{"formula": "ZrPtS₄", "sg": "P2/m", "case": "-4.5% uniaxial strain along [010], other dimensions held", "xc": "PBE0@PBE", "theoretical band gap Eg [eV]": 1.73}
{"formula": "V₂SnPbH₂", "sg": "Pmm2", "xc": "PET-OMat-S (machine-learned potential)", "GH [GPa]": 37.02, "Hill-averaged Young's modulus [GPa]": 96.10, "Hill-averaged Poisson ratio": 0.298, "polycrystalline longitudinal elastic wave velocity vl [km/s]": 3.832, "transverse elastic wave velocity in the polycrystal [km/s]": 2.056, "Debye temperature from elastic constants [K]": 286.5}
{"formula": "NiO", "sg": "R3̄m", "case": "+2.4% uniaxial strain along [0001]", "xc": "LDA", "magnetization M [μB/atom]": 0.00}
{"formula": "MgZn₅Bi₄", "sg": "P4̄2m", "xc": "PET-OMat-S (machine-learned potential)", "remark": "without LO-TO splitting", "highest-frequency Γ mode without LO–TO splitting [cm⁻¹]": 193}
{"formula": "CaIn", "sg": "Pm3̄m", "xc": "PBEsol", "theoretical band gap Eg [eV]": 0.00}
{"formula": "CoNi₃Si₄", "sg": "R3", "xc": "PBEsol", "cell volume per atom [Å^3/atom]": 10.9}
{"formula": "CrNbO₄", "sg": "Cmmm", "case": "on the lattice of VNbO4", "xc": "PBE", "average nearest-neighbor distance [Å]": 1.996, "avg. NN distance at the Cr site (6 neighbors) [Å]": 2.002}
{"formula": "TlGaZr₂O₆", "sg": "Amm2", "xc": "PBEsol", "enthalpy of formation [eV/atom]": -2.42}
{"formula": "W₃MoS₂Se₆", "sg": "P3m1", "case": "+1.2% uniaxial strain along [11-20]", "xc": "rev-vdW-DF2", "remark": "doubtful", "electron effective mass [m0]": 0.55}
{"formula": "TaNb₃", "sg": "Fm3̄m", "xc": "r2SCAN", "electronic density of states near the Fermi level (within about 0.2 eV) [states/eV per atom]": 1.412, "average band velocity magnitude at EF [10⁵ m/s]": 5.488}
{"formula": "Na3As-type Na₃Sb", "case": "-0.75% biaxial strain in the (0001) plane", "xc": "PBEsol", "electron effective mass [m0]": 0.07}
{"formula": "HfZr3O8", "sg": "Cm", "xc": "r2SCAN", "remark": "doubtful: it includes the strain energy of another functional's geometry", "enthalpy of formation [eV/atom]": -3.74}
{"formula": "DyFePd₄", "sg": "P6̄m2", "xc": "PET-OMat-S (machine-learned potential)", "GH [GPa]": 41.85, "Hill-averaged Young's modulus [GPa]": 113.3, "elastic stiffness c11 [GPa]": 177.9, "elastic stiffness c12 [GPa]": 97.96, "elastic stiffness c13 [GPa]": 94.07, "elastic stiffness c33 [GPa]": 242.0}
{"formula": "Mn₂AlC₂", "sg": "Cmmm", "xc": "PBE", "electronic density of states near the Fermi level (within about 0.2 eV) [states/eV per atom]": 0.676, "spin polarization near the Fermi level [%]": -1.61, "largest atomic spin magnetic moment [μB]": 0.525}
{"formula": "BiSbS₃", "sg": "C2/m", "xc": "PET-OMAD-S+D3(BJ) (machine-learned potential)", "enthalpy of formation [eV/atom]": -0.43}
{"formula": "BAlNP", "sg": "P3m1", "xc": "PBEsol", "electronic density of states near the Fermi level (within about 0.2 eV) [states/eV per atom]": 0.264}